Relaxed structures from a DFT study of Au on Si's site next to interstitial Mn in Si (Fd-3m)

They can include metastable forms and reference structures, such as a clean host or a free molecule. Learned potentials proposed many of the starting structures, and made any amorphous part.

A periodic cell (AuMnSi215, charge -1, net moment 5 μB), relaxed in HSE06:
217
Lattice="16.3327 0 0 0 0 16.3327 0 -16.3327 0" pbc="T T T"
Si 0.681 -15.652 0.683
Si 11.57 -15.651 0.678
Si 6.142 -15.648 0.697
Si 3.406 -12.923 0.689
Si 8.85 -12.929 0.679
Si 14.291 -12.931 0.678
Si 0.681 -10.203 0.688
Si 6.126 -10.208 0.681
Si 11.569 -10.21 0.679
Si 3.403 -7.486 0.681
Si 8.847 -7.487 0.681
Si 14.287 -7.502 0.697
Si 0.681 -4.763 0.687
Si 6.126 -4.764 0.681
Si 11.563 -4.766 0.689
Si 3.403 -2.041 0.687
Si 8.843 -2.041 0.688
Si 14.292 -2.041 0.683
Si 4.763 -14.291 2.046
Si 10.209 -14.29 2.04
Si 15.65 -14.291 2.044
Si 2.041 -11.568 2.047
Si 7.487 -11.57 2.042
Si 12.93 -11.569 2.04
Si 15.654 -8.85 2.045
Si 4.764 -8.848 2.043
Si 10.209 -8.847 2.042
Si 2.045 -6.126 2.044
Si 7.487 -6.125 2.043
Si 12.93 -6.124 2.046
Si 4.766 -3.405 2.044
Si 10.207 -3.401 2.047
Si 15.652 -3.401 2.047
Si 2.04 -0.68 2.047
Si 7.49 -0.682 2.045
Si 12.93 -0.678 2.044
Si 3.402 -15.65 3.407
Si 14.291 -15.652 3.408
Si 8.839 -15.65 3.394
Si 0.681 -12.931 3.406
Si 6.124 -12.929 3.405
Si 11.569 -12.929 3.4
Si 3.404 -10.21 3.404
Si 8.848 -10.208 3.403
Si 14.289 -10.2 3.394
Si 0.681 -7.493 3.398
Si 6.126 -7.487 3.403
Si 11.569 -7.485 3.405
Si 3.403 -4.764 3.405
Si 8.849 -4.764 3.404
Si 14.29 -4.762 3.407
Si 0.678 -2.039 3.41
Si 6.132 -2.041 3.398
Si 11.571 -2.041 3.406
Si 15.648 -11.55 4.745
Si 10.19 -0.676 4.745
Si 2.032 -14.301 4.775
Si 7.484 -14.29 4.764
Si 12.926 -14.286 4.763
Si 4.761 -11.572 4.767
Si 10.209 -11.569 4.764
Si 2.041 -8.852 4.763
Si 7.487 -8.847 4.765
Si 12.93 -8.845 4.764
Si 4.765 -6.125 4.763
Si 10.212 -6.121 4.767
Si 15.655 -6.137 4.752
Si 2.044 -3.404 4.765
Si 7.492 -3.401 4.763
Si 12.94 -3.393 4.775
Si 4.777 -0.683 4.752
Si 15.651 -0.679 4.774
Si 0.671 -15.653 6.147
Si 6.123 -15.651 6.125
Si 11.541 -15.656 6.096
Si 3.397 -12.933 6.128
Si 8.845 -12.929 6.124
Si 14.295 -12.902 6.096
Si 0.681 -10.212 6.126
Si 6.124 -10.21 6.124
Si 11.569 -10.206 6.124
Si 3.406 -7.495 6.118
Si 8.85 -7.485 6.124
Si 14.291 -7.484 6.125
Si 0.671 -4.774 6.107
Si 6.134 -4.766 6.118
Si 11.573 -4.758 6.128
Si 3.414 -2.032 6.107
Si 8.851 -2.041 6.126
Si 14.293 -2.032 6.147
Si 4.757 -14.296 7.491
Si 10.208 -14.286 7.481
Si 15.613 -14.267 7.461
Si 2.032 -11.58 7.495
Si 7.484 -11.569 7.485
Si 12.926 -11.569 7.481
Si 4.763 -8.851 7.485
Si 10.209 -8.845 7.485
Si 15.65 -8.849 7.485
Si 2.035 -6.138 7.467
Si 7.491 -6.124 7.485
Si 12.936 -6.117 7.491
Si 4.778 -3.396 7.467
Si 10.22 -3.393 7.495
Si 15.681 -3.41 7.48
Si 2.049 -0.709 7.48
Si 7.488 -0.678 7.485
Si 12.906 -0.641 7.461
Si 3.381 -15.651 8.845
Si 8.853 -15.652 8.846
Si 14.221 -15.582 8.777
Si 0.671 -12.953 8.848
Si 6.123 -12.931 8.846
Si 3.402 -10.213 8.845
Si 8.839 -10.2 8.844
Si 14.291 -10.214 8.846
Si 0.681 -7.488 8.847
Si 6.142 -7.502 8.842
Si 11.57 -7.484 8.846
Si 3.48 -4.84 8.802
Si 8.852 -4.763 8.845
Si 14.29 -4.741 8.845
Si 0.683 -2.043 8.818
Si 6.128 -2.041 8.847
Si 11.592 -2.032 8.848
Si 11.541 -12.902 8.851
Si 2.111 -3.471 10.087
Au 15.563 -0.59 10.118
Si 2.049 -14.285 10.236
Si 7.489 -14.291 10.205
Si 12.906 -14.267 10.169
Si 4.777 -11.557 10.21
Si 10.19 -11.55 10.204
Si 15.651 -11.58 10.206
Si 2.04 -8.852 10.207
Si 7.49 -8.85 10.209
Si 12.93 -8.849 10.205
Si 4.798 -6.159 10.216
Si 10.197 -6.137 10.21
Si 15.639 -6.122 10.195
Si 7.492 -3.401 10.207
Si 12.925 -3.41 10.236
Si 4.761 -0.667 10.195
Si 10.219 -0.679 10.206
Si 6.128 -15.652 11.569
Si 11.592 -15.653 11.559
Si 0.683 -15.623 11.571
Si 14.293 -12.953 11.559
Si 3.414 -12.913 11.559
Si 8.851 -12.931 11.569
Si 0.678 -10.215 11.566
Si 6.132 -10.203 11.568
Si 11.571 -10.212 11.569
Si 3.403 -7.493 11.568
Si 8.843 -7.493 11.568
Si 14.292 -7.488 11.569
Si 0.677 -4.777 11.565
Si 6.132 -4.763 11.568
Si 11.552 -4.774 11.559
Mn 0.684 -2.045 11.572
Si 3.417 -2.037 11.565
Si 8.855 -2.039 11.566
Si 14.263 -2.043 11.571
Si 4.778 -14.272 12.923
Si 10.22 -14.301 12.92
Si 15.681 -14.285 12.937
Si 2.044 -11.57 12.931
Si 7.492 -11.568 12.929
Si 12.94 -11.58 12.92
Si 10.207 -8.852 12.929
Si 15.652 -8.852 12.928
Si 4.766 -8.849 12.933
Si 2.044 -6.125 12.932
Si 7.489 -6.126 12.933
Si 12.912 -6.138 12.923
Si 4.764 -3.405 12.932
Si 10.21 -3.404 12.931
Si 7.492 -0.68 12.928
Si 12.925 -0.709 12.937
Si 15.532 -3.471 12.999
Si 2.111 -0.56 12.999
Si 8.852 -15.65 14.29
Si 14.29 -15.651 14.269
Si 0.671 -12.913 14.302
Si 6.134 -12.923 14.294
Si 11.573 -12.933 14.285
Si 3.403 -10.21 14.291
Si 8.849 -10.21 14.292
Si 14.29 -10.213 14.29
Si 0.68 -7.493 14.291
Si 6.126 -7.486 14.291
Si 11.563 -7.495 14.294
Si 3.405 -4.765 14.293
Si 8.849 -4.764 14.291
Si 0.677 -2.037 14.305
Si 6.132 -2.041 14.291
Si 11.552 -2.032 14.302
Si 3.48 -15.608 14.368
Si 14.247 -4.84 14.368
Si 12.936 -14.296 15.645
Si 10.212 -11.572 15.649
Si 15.639 -0.667 15.649
Si 2.035 -14.273 15.666
Si 7.491 -14.291 15.651
Si 4.765 -11.568 15.653
Si 15.655 -11.557 15.664
Si 12.93 -8.851 15.651
Si 2.045 -8.849 15.653
Si 7.487 -8.848 15.652
Si 15.661 -6.159 15.686
Si 4.766 -6.127 15.654
Si 10.208 -6.125 15.653
Si 2.044 -3.405 15.652
Si 7.489 -3.405 15.653
Si 12.912 -3.396 15.666
Si 4.798 -0.689 15.686
Si 10.197 -0.683 15.664

A periodic cell (AuMnSi215, net moment 4 μB), relaxed in HSE06:
217
Lattice="16.3327 0 0 0 0 16.3327 0 -16.3327 0" pbc="T T T"
Si 0.679 -15.655 0.684
Si 11.572 -15.653 0.676
Si 6.14 -15.647 0.695
Si 3.403 -12.924 0.684
Si 8.849 -12.929 0.677
Si 14.29 -12.933 0.675
Si 0.679 -10.213 0.677
Si 6.125 -10.209 0.68
Si 11.567 -10.211 0.678
Si 3.401 -7.489 0.684
Si 8.846 -7.488 0.683
Si 14.286 -7.505 0.699
Si 0.68 -4.765 0.69
Si 6.124 -4.766 0.687
Si 11.562 -4.769 0.694
Si 3.402 -2.043 0.691
Si 8.843 -2.043 0.693
Si 14.291 -2.044 0.684
Si 4.762 -14.291 2.042
Si 10.211 -14.29 2.035
Si 15.649 -14.29 2.042
Si 2.04 -11.568 2.043
Si 7.487 -11.569 2.04
Si 12.931 -11.569 2.036
Si 15.655 -8.85 2.045
Si 4.765 -8.848 2.042
Si 10.209 -8.847 2.042
Si 2.044 -6.126 2.047
Si 7.488 -6.125 2.045
Si 4.763 -3.406 2.049
Si 15.652 -3.401 2.048
Si 2.04 -0.68 2.047
Si 7.486 -0.682 2.047
Si 12.931 -0.677 2.043
Si 12.932 -6.125 2.05
Si 10.209 -3.402 2.052
Si 3.401 -15.649 3.405
Si 8.841 -15.648 3.39
Si 14.29 -15.649 3.406
Si 0.68 -12.928 3.402
Si 6.122 -12.927 3.4
Si 11.568 -12.927 3.395
Si 3.402 -10.207 3.401
Si 8.847 -10.207 3.402
Si 14.288 -10.197 3.392
Si 0.679 -7.482 3.408
Si 6.125 -7.486 3.403
Si 11.567 -7.484 3.406
Si 3.399 -4.763 3.411
Si 8.848 -4.764 3.407
Si 14.29 -4.76 3.411
Si 0.677 -2.037 3.41
Si 6.128 -2.041 3.402
Si 11.573 -2.039 3.408
Si 15.649 -11.546 4.74
Si 10.189 -0.676 4.743
Si 2.036 -14.294 4.769
Si 7.487 -14.287 4.756
Si 12.924 -14.283 4.758
Si 4.761 -11.567 4.762
Si 10.21 -11.566 4.76
Si 2.04 -8.848 4.762
Si 7.487 -8.845 4.764
Si 12.93 -8.841 4.763
Si 4.764 -6.124 4.765
Si 10.211 -6.12 4.768
Si 15.654 -6.116 4.773
Si 2.04 -3.398 4.77
Si 7.49 -3.401 4.764
Si 12.94 -3.392 4.778
Si 4.774 -0.677 4.755
Si 15.651 -0.674 4.772
Si 0.669 -15.642 6.138
Si 6.132 -15.649 6.118
Si 11.536 -15.647 6.093
Si 3.401 -12.928 6.123
Si 8.842 -12.924 6.118
Si 14.29 -12.893 6.087
Si 0.68 -10.208 6.123
Si 6.122 -10.205 6.122
Si 11.568 -10.201 6.121
Si 3.403 -7.49 6.119
Si 8.849 -7.483 6.124
Si 14.29 -7.48 6.128
Si 6.133 -4.766 6.12
Si 11.572 -4.757 6.129
Si 0.671 -4.741 6.142
Si 3.413 -2.033 6.112
Si 8.852 -2.041 6.124
Si 14.287 -2.017 6.148
Si 15.615 -14.252 7.446
Si 4.777 -14.282 7.476
Si 10.201 -14.282 7.477
Si 2.036 -11.574 7.488
Si 7.487 -11.561 7.481
Si 12.924 -11.564 7.478
Si 4.762 -8.848 7.485
Si 10.21 -8.84 7.484
Si 15.649 -8.848 7.484
Si 2.031 -6.135 7.473
Si 7.49 -6.123 7.486
Si 12.935 -6.114 7.491
Si 4.779 -3.393 7.472
Si 10.217 -3.394 7.494
Si 15.659 -3.364 7.526
Si 2.066 -0.671 7.476
Si 7.491 -0.676 7.482
Si 12.891 -0.641 7.458
Si 3.419 -15.639 8.834
Si 8.851 -15.65 8.844
Si 14.21 -15.56 8.754
Si 0.669 -12.943 8.836
Si 6.132 -12.924 8.844
Si 11.536 -12.898 8.841
Si 3.401 -10.21 8.843
Si 8.841 -10.195 8.843
Si 14.29 -10.212 8.844
Si 0.679 -7.489 8.849
Si 6.14 -7.5 8.842
Si 11.572 -7.482 8.848
Si 3.481 -4.842 8.802
Si 8.853 -4.764 8.846
Si 6.136 -2.043 8.846
Si 11.583 -2.031 8.85
Si 14.283 -4.741 8.858
Si 0.748 -2.015 8.853
Si 2.135 -3.475 10.124
Au 15.513 -0.595 10.125
Si 2.068 -14.28 10.199
Si 7.491 -14.288 10.204
Si 12.891 -14.263 10.168
Si 4.774 -11.56 10.204
Si 15.651 -11.577 10.202
Si 10.19 -11.549 10.203
Si 2.04 -8.853 10.207
Si 7.486 -8.852 10.209
Si 12.931 -8.849 10.205
Si 4.798 -6.159 10.222
Si 10.194 -6.141 10.211
Si 15.639 -6.123 10.197
Si 7.494 -3.404 10.208
Si 12.906 -3.418 10.237
Si 4.776 -0.667 10.194
Si 10.212 -0.679 10.206
Si 0.75 -15.657 11.54
Si 14.288 -12.953 11.545
Si 6.136 -15.652 11.57
Si 11.584 -15.655 11.558
Si 3.415 -12.917 11.56
Si 8.852 -12.93 11.568
Si 0.677 -10.216 11.565
Si 6.129 -10.207 11.569
Si 11.573 -10.214 11.567
Si 3.402 -7.497 11.57
Si 8.843 -7.499 11.57
Si 14.291 -7.49 11.571
Si 0.675 -4.787 11.576
Si 6.14 -4.77 11.57
Si 11.543 -4.781 11.568
Mn 0.677 -2.051 11.579
Si 14.243 -2.073 11.598
Si 3.448 -2.045 11.573
Si 8.853 -2.042 11.569
Si 4.779 -14.277 12.92
Si 10.217 -14.3 12.921
Si 15.66 -14.332 12.89
Si 2.04 -11.576 12.925
Si 7.49 -11.57 12.928
Si 12.941 -11.584 12.919
Si 4.763 -8.855 12.934
Si 10.209 -8.857 12.929
Si 15.652 -8.854 12.928
Si 2.05 -6.13 12.939
Si 7.49 -6.134 12.936
Si 12.91 -6.143 12.926
Si 4.782 -3.416 12.943
Si 10.201 -3.409 12.936
Si 7.494 -0.681 12.931
Si 12.907 -0.71 12.943
Si 15.537 -3.486 13.013
Si 2.135 -0.596 13.002
Si 8.853 -15.651 14.292
Si 14.283 -15.664 14.267
Si 0.671 -12.947 14.268
Si 6.133 -12.925 14.294
Si 11.572 -12.934 14.284
Si 3.4 -10.216 14.291
Si 8.848 -10.212 14.291
Si 14.29 -10.217 14.287
Si 0.68 -7.496 14.293
Si 6.124 -7.492 14.293
Si 11.562 -7.5 14.296
Si 3.41 -4.77 14.297
Si 8.846 -4.77 14.297
Si 0.675 -2.049 14.313
Si 6.14 -2.043 14.297
Si 11.544 -2.041 14.307
Si 3.481 -15.607 14.37
Si 14.241 -4.85 14.377
Si 12.936 -14.297 15.641
Si 10.211 -11.573 15.647
Si 15.654 -11.579 15.644
Si 2.031 -14.279 15.662
Si 7.49 -14.292 15.651
Si 4.765 -11.57 15.652
Si 2.044 -8.853 15.653
Si 7.488 -8.85 15.653
Si 12.932 -8.856 15.653
Si 15.662 -6.163 15.69
Si 4.768 -6.132 15.659
Si 10.209 -6.129 15.656
Si 2.05 -3.412 15.657
Si 7.49 -3.409 15.662
Si 12.91 -3.398 15.67
Si 4.798 -0.695 15.686
Si 10.195 -0.684 15.668
Si 15.639 -0.67 15.65

A periodic cell (AuMnSi215, charge +1, net moment 3 μB), relaxed in HSE06:
217
Lattice="16.3327 0 0 0 0 16.3327 0 -16.3327 0" pbc="T T T"
Si 11.571 -15.653 0.684
Si 0.685 -15.65 0.683
Si 6.13 -15.648 0.674
Si 3.406 -12.925 0.674
Si 8.848 -12.93 0.679
Si 14.293 -12.931 0.685
Si 0.679 -10.21 0.682
Si 6.125 -10.207 0.679
Si 11.568 -10.21 0.683
Si 3.402 -7.484 0.684
Si 8.845 -7.487 0.683
Si 14.286 -7.49 0.689
Si 0.68 -4.764 0.689
Si 6.124 -4.762 0.685
Si 11.565 -4.769 0.689
Si 3.405 -2.037 0.683
Si 8.845 -2.043 0.682
Si 14.291 -2.042 0.689
Si 4.771 -14.284 2.031
Si 10.213 -14.287 2.04
Si 15.655 -14.291 2.044
Si 2.048 -11.556 2.029
Si 7.489 -11.566 2.039
Si 12.932 -11.569 2.042
Si 4.768 -8.842 2.04
Si 10.208 -8.847 2.041
Si 15.653 -8.848 2.046
Si 2.044 -6.122 2.047
Si 7.486 -6.123 2.042
Si 12.929 -6.126 2.049
Si 4.764 -3.399 2.044
Si 10.207 -3.402 2.046
Si 15.656 -3.399 2.048
Si 2.047 -0.676 2.043
Si 7.499 -0.674 2.029
Si 12.933 -0.678 2.047
Si 14.299 -15.656 3.41
Si 3.414 -15.641 3.39
Si 8.853 -15.648 3.397
Si 0.686 -12.906 3.378
Si 6.129 -12.926 3.398
Si 11.574 -12.93 3.402
Si 3.406 -10.202 3.397
Si 8.848 -10.207 3.402
Si 14.293 -10.212 3.403
Si 0.683 -7.485 3.405
Si 6.125 -7.481 3.402
Si 11.568 -7.487 3.404
Si 3.399 -4.756 3.41
Si 8.842 -4.762 3.403
Si 14.294 -4.761 3.405
Si 0.685 -2.037 3.404
Si 6.149 -2.036 3.378
Si 11.57 -2.039 3.405
Si 2.054 -14.249 4.721
Si 4.806 -0.668 4.721
Si 7.497 -14.284 4.756
Si 12.936 -14.291 4.763
Si 4.771 -11.558 4.756
Si 10.213 -11.568 4.76
Si 15.655 -11.572 4.763
Si 12.928 -8.855 4.758
Si 2.044 -8.846 4.762
Si 7.487 -8.842 4.76
Si 4.764 -6.119 4.763
Si 10.2 -6.127 4.758
Si 15.656 -6.118 4.765
Si 2.05 -3.381 4.774
Si 7.483 -3.399 4.763
Si 12.937 -3.399 4.765
Si 10.209 -0.679 4.762
Si 15.674 -0.672 4.774
Si 0.719 -15.603 6.076
Si 6.137 -15.641 6.113
Si 11.568 -15.648 6.12
Si 3.414 -12.918 6.113
Si 8.853 -12.925 6.121
Si 14.299 -12.938 6.129
Si 0.685 -10.21 6.122
Si 6.13 -10.202 6.121
Si 11.571 -10.212 6.125
Si 3.407 -7.487 6.12
Si 8.843 -7.484 6.125
Si 14.302 -7.501 6.112
Si 0.69 -4.757 6.134
Si 6.117 -4.756 6.129
Si 11.554 -4.753 6.112
Si 3.452 -2.003 6.076
Si 8.845 -2.037 6.122
Si 14.298 -2.032 6.134
Si 12.845 -6.21 7.436
Si 2.155 -0.567 7.372
Si 10.209 -14.29 7.484
Si 15.674 -14.302 7.477
Si 4.806 -14.249 7.473
Si 2.047 -11.571 7.481
Si 7.499 -11.556 7.479
Si 12.933 -11.575 7.483
Si 10.193 -8.862 7.479
Si 15.651 -8.856 7.486
Si 4.765 -8.846 7.484
Si 2.047 -6.126 7.481
Si 7.48 -6.122 7.483
Si 15.604 -3.451 7.486
Si 4.753 -3.381 7.477
Si 10.199 -3.404 7.486
Si 7.484 -0.676 7.481
Si 12.929 -0.676 7.481
Au 0.805 -1.918 8.723
Si 14.298 -15.662 8.837
Si 3.452 -15.603 8.808
Si 8.845 -15.65 8.842
Si 0.685 -12.932 8.842
Si 6.149 -12.906 8.842
Si 11.57 -12.932 8.844
Si 3.405 -10.21 8.842
Si 8.845 -10.21 8.849
Si 14.291 -10.216 8.847
Si 0.693 -7.494 8.835
Si 6.123 -7.485 8.844
Si 14.195 -4.86 8.779
Si 3.393 -4.757 8.837
Si 8.839 -4.764 8.847
Si 6.123 -2.037 8.842
Si 11.56 -2.03 8.835
Si 11.533 -7.522 8.864
Si 2.05 -14.302 10.186
Si 7.483 -14.291 10.205
Si 12.937 -14.293 10.205
Si 4.764 -11.572 10.205
Si 10.207 -11.573 10.207
Si 15.656 -11.575 10.204
Si 2.041 -8.856 10.209
Si 12.926 -8.863 10.209
Si 7.482 -8.848 10.207
Si 15.646 -6.17 10.214
Si 4.762 -6.118 10.205
Si 10.192 -6.129 10.209
Si 7.48 -3.399 10.204
Si 12.885 -3.409 10.214
Mn 15.651 -3.404 10.209
Si 4.753 -0.672 10.186
Si 10.199 -0.681 10.209
Si 2.042 -3.451 10.256
Si 15.604 -0.68 10.256
Si 0.69 -15.662 11.562
Si 6.117 -15.656 11.561
Si 11.554 -15.639 11.558
Si 3.399 -12.938 11.561
Si 8.842 -12.931 11.567
Si 14.294 -12.933 11.567
Si 0.68 -10.216 11.569
Si 6.124 -10.212 11.567
Si 11.565 -10.217 11.574
Si 3.416 -7.501 11.558
Si 8.838 -7.49 11.574
Si 14.274 -7.503 11.586
Si 6.122 -4.761 11.567
Si 11.552 -4.781 11.586
Si 3.393 -2.032 11.562
Si 8.839 -2.042 11.569
Si 0.749 -4.86 11.665
Si 14.195 -1.973 11.665
Si 4.764 -14.291 12.924
Si 10.2 -14.285 12.932
Si 15.656 -14.293 12.923
Si 2.044 -11.575 12.927
Si 7.486 -11.569 12.928
Si 12.929 -11.576 12.931
Si 4.77 -8.855 12.932
Si 10.204 -8.851 12.931
Si 15.651 -8.863 12.934
Si 7.479 -6.126 12.931
Si 12.92 -6.135 12.94
Si 4.762 -3.399 12.923
Si 10.192 -3.404 12.934
Si 2.047 -0.676 12.931
Si 7.48 -0.678 12.927
Si 2.092 -6.21 13.015
Si 15.646 -3.409 12.975
Si 12.845 -0.63 13.015
Si 8.843 -15.653 14.289
Si 3.407 -15.648 14.292
Si 14.302 -15.639 14.306
Si 0.683 -12.932 14.29
Si 6.125 -12.93 14.286
Si 11.568 -12.932 14.292
Si 3.402 -10.212 14.289
Si 8.845 -10.21 14.292
Si 14.286 -10.217 14.295
Si 0.664 -7.522 14.327
Si 6.123 -7.487 14.292
Si 11.56 -7.495 14.3
Si 3.416 -4.753 14.306
Si 8.838 -4.769 14.295
Si 14.274 -4.781 14.308
Si 11.533 -2.058 14.327
Si 0.693 -2.03 14.3
Si 6.123 -2.039 14.29
Si 7.487 -14.287 15.647
Si 4.768 -11.568 15.647
Si 2.044 -14.29 15.652
Si 12.928 -14.285 15.66
Si 10.208 -11.569 15.652
Si 15.653 -11.573 15.653
Si 2.048 -8.862 15.667
Si 12.929 -8.851 15.656
Si 7.486 -8.847 15.652
Si 4.77 -6.127 15.66
Si 10.204 -6.126 15.656
Si 15.651 -6.129 15.668
Si 2.041 -3.404 15.662
Si 7.482 -3.402 15.653
Si 12.926 -3.404 15.668
Si 4.765 -0.679 15.652
Si 10.193 -0.674 15.667
Si 15.651 -0.681 15.662

A periodic cell (AuMnSi215, charge +1, net moment 3 μB), relaxed in HSE06:
217
Lattice="16.3327 0 0 0 0 16.3327 0 -16.3327 0" pbc="T T T"
Si 0.682 -15.653 0.689
Si 11.568 -15.65 0.679
Si 6.14 -15.646 0.695
Si 3.405 -12.924 0.688
Si 8.846 -12.926 0.675
Si 14.289 -12.929 0.679
Si 0.68 -10.212 0.681
Si 6.125 -10.208 0.68
Si 11.566 -10.207 0.675
Si 3.404 -7.49 0.684
Si 8.847 -7.486 0.68
Si 14.285 -7.501 0.695
Si 0.682 -4.768 0.696
Si 6.129 -4.765 0.684
Si 11.563 -4.766 0.688
Si 3.407 -2.043 0.696
Si 8.851 -2.041 0.681
Si 14.292 -2.043 0.689
Si 4.762 -14.292 2.045
Si 10.203 -14.288 2.035
Si 15.648 -14.289 2.043
Si 2.04 -11.57 2.046
Si 7.485 -11.569 2.04
Si 12.927 -11.564 2.035
Si 4.765 -8.849 2.043
Si 10.208 -8.846 2.04
Si 15.654 -8.849 2.043
Si 2.047 -6.129 2.05
Si 7.488 -6.126 2.043
Si 12.931 -6.123 2.045
Si 4.768 -3.408 2.05
Si 10.209 -3.401 2.046
Si 15.653 -3.403 2.049
Si 2.042 -0.681 2.049
Si 7.488 -0.682 2.043
Si 12.928 -0.676 2.043
Si 3.4 -15.65 3.408
Si 8.835 -15.646 3.39
Si 14.287 -15.647 3.404
Si 0.678 -12.93 3.405
Si 6.12 -12.926 3.401
Si 11.562 -12.923 3.391
Si 3.402 -10.208 3.402
Si 8.845 -10.205 3.399
Si 14.285 -10.195 3.389
Si 0.68 -7.487 3.406
Si 6.125 -7.486 3.402
Si 11.566 -7.481 3.401
Si 3.404 -4.765 3.409
Si 8.848 -4.762 3.402
Si 14.289 -4.761 3.408
Si 0.678 -2.038 3.408
Si 6.126 -2.041 3.406
Si 11.569 -2.038 3.405
Si 15.647 -11.545 4.739
Si 10.184 -0.675 4.739
Si 2.034 -14.295 4.771
Si 7.48 -14.288 4.758
Si 12.919 -14.28 4.751
Si 4.759 -11.569 4.763
Si 10.204 -11.565 4.759
Si 2.04 -8.852 4.764
Si 7.485 -8.846 4.763
Si 12.927 -8.841 4.758
Si 4.766 -6.126 4.765
Si 10.208 -6.12 4.763
Si 15.65 -6.124 4.765
Si 2.04 -3.4 4.766
Si 7.491 -3.401 4.764
Si 12.934 -3.395 4.771
Si 4.763 -0.678 4.765
Si 15.648 -0.676 4.765
Si 6.125 -15.65 6.123
Si 0.659 -15.644 6.135
Si 11.527 -15.64 6.082
Si 3.397 -12.93 6.124
Si 8.837 -12.923 6.117
Si 14.279 -12.888 6.082
Si 0.678 -10.211 6.124
Si 6.12 -10.207 6.12
Si 11.562 -10.197 6.117
Si 3.405 -7.494 6.118
Si 8.846 -7.481 6.12
Si 14.289 -7.485 6.123
Si 0.678 -4.757 6.126
Si 6.133 -4.766 6.118
Si 11.569 -4.758 6.124
Si 3.396 -2.038 6.126
Si 8.85 -2.039 6.124
Si 14.283 -2.02 6.135
Si 15.614 -14.242 7.437
Si 12.882 -0.642 7.437
Si 4.765 -14.287 7.481
Si 10.196 -14.28 7.474
Si 2.034 -11.576 7.489
Si 7.48 -11.564 7.482
Si 12.919 -11.557 7.474
Si 4.762 -8.851 7.486
Si 10.203 -8.841 7.482
Si 15.648 -8.849 7.483
Si 2.032 -6.14 7.472
Si 7.49 -6.123 7.486
Si 12.926 -6.126 7.481
Si 4.779 -3.392 7.472
Si 10.216 -3.395 7.489
Si 15.643 -3.396 7.495
Si 2.035 -0.671 7.495
Si 7.488 -0.676 7.483
Si 14.179 -15.539 8.734
Si 3.405 -15.647 8.841
Si 8.849 -15.647 8.841
Si 0.659 -12.94 8.838
Si 6.125 -12.929 8.844
Si 11.527 -12.888 8.834
Si 3.4 -10.214 8.844
Si 8.835 -10.195 8.84
Si 14.287 -10.21 8.841
Si 0.682 -7.495 8.847
Si 6.14 -7.501 8.84
Si 11.568 -7.485 8.844
Si 3.489 -4.85 8.796
Si 8.853 -4.761 8.844
Si 14.287 -4.765 8.841
Si 0.73 -2.091 8.846
Si 6.135 -2.043 8.847
Si 11.58 -2.02 8.838
Si 2.139 -3.5 10.139
Au 15.529 -0.558 10.084
Si 2.035 -14.301 10.197
Si 7.488 -14.289 10.203
Si 12.881 -14.242 10.169
Si 4.763 -11.571 10.205
Si 15.648 -11.571 10.203
Si 10.184 -11.545 10.202
Si 2.042 -8.855 10.208
Si 7.488 -8.849 10.209
Si 12.928 -8.849 10.203
Si 4.801 -6.161 10.224
Si 10.21 -6.124 10.205
Si 15.641 -6.134 10.195
Si 7.495 -3.403 10.208
Si 12.94 -3.396 10.198
Si 4.773 -0.669 10.195
Si 10.21 -0.676 10.203
Si 11.58 -15.644 11.547
Si 14.283 -12.94 11.547
Si 0.729 -15.652 11.617
Si 6.135 -15.653 11.569
Si 3.396 -12.932 11.565
Si 8.85 -12.93 11.565
Si 0.677 -10.214 11.565
Si 6.126 -10.212 11.568
Si 11.569 -10.211 11.565
Si 3.407 -7.502 11.569
Si 8.851 -7.487 11.568
Si 14.292 -7.495 11.569
Si 0.687 -4.809 11.575
Si 6.141 -4.768 11.569
Si 11.571 -4.757 11.565
Si 14.291 -2.091 11.617
Mn 0.683 -2.043 11.57
Si 3.448 -2.048 11.575
Si 8.853 -2.038 11.565
Si 4.779 -14.278 12.919
Si 10.216 -14.295 12.922
Si 15.643 -14.301 12.922
Si 2.04 -11.572 12.927
Si 7.491 -11.57 12.927
Si 12.934 -11.576 12.922
Si 4.768 -8.856 12.935
Si 10.209 -8.852 12.927
Si 15.653 -8.855 12.929
Si 2.059 -6.142 12.947
Si 7.495 -6.129 12.935
Si 12.918 -6.14 12.919
Si 4.782 -3.42 12.947
Si 10.211 -3.4 12.927
Si 7.495 -0.681 12.929
Si 12.94 -0.671 12.922
Si 15.584 -3.499 13.026
Si 2.138 -0.612 13.026
Si 8.853 -15.65 14.288
Si 14.287 -15.647 14.292
Si 0.678 -12.932 14.284
Si 6.133 -12.924 14.293
Si 11.569 -12.93 14.285
Si 3.404 -10.215 14.292
Si 8.848 -10.208 14.289
Si 14.289 -10.214 14.288
Si 0.682 -7.502 14.295
Si 6.129 -7.49 14.291
Si 11.563 -7.494 14.293
Si 3.413 -4.774 14.3
Si 8.854 -4.765 14.292
Si 0.687 -2.048 14.335
Si 6.141 -2.043 14.295
Si 11.571 -2.038 14.284
Si 3.489 -15.602 14.376
Si 14.241 -4.849 14.376
Si 7.49 -14.292 15.65
Si 10.208 -11.569 15.647
Si 12.931 -8.851 15.65
Si 2.031 -14.278 15.666
Si 12.926 -14.287 15.652
Si 4.766 -11.571 15.653
Si 15.65 -11.571 15.651
Si 2.047 -8.856 15.656
Si 7.488 -8.849 15.652
Si 15.669 -6.161 15.688
Si 4.773 -6.134 15.66
Si 10.21 -6.126 15.653
Si 2.059 -3.42 15.669
Si 7.495 -3.408 15.656
Si 12.918 -3.392 15.666
Si 4.8 -0.697 15.688
Si 10.211 -0.678 15.651
Si 15.641 -0.669 15.66
